Crystal	Space group	Functional	Photon energy at which the absorption coefficient reaches 10 μm⁻¹ [eV]	Optical reflectance for 589 nm light [%]	Real part of the complex refractive index at 589 nm	Optical extinction coefficient at a wavelength of 589 nm	Real part of the complex refractive index at 193 nm	Optical extinction coefficient at a wavelength of 193 nm
orthorhombic MgHfN2	Fdd2, #43	HSE	4.715	15.16	2.275	0.000	2.868	1.240
monoclinic InAl4As2Sb3	Cm, #8	M05-2X	4.242	22.36	2.794	0.000	3.697	3.265